Computed values

- HgSnSeTe (R3m): PBEsol+D3 mean Fermi velocity 2.632 10⁵ m/s
- MoW₃ (Cmmm): GGA-PBE (remark: doubtful) mean Fermi velocity 7.482 10⁵ m/s
- Ba₂GeSi (Amm2): GGA-PBEsol (remark: doubtful) mean Fermi velocity 3.008 10⁵ m/s
- TiAg (P4/nmm): LDA (remark: doubtful) mean Fermi velocity 3.748 10⁵ m/s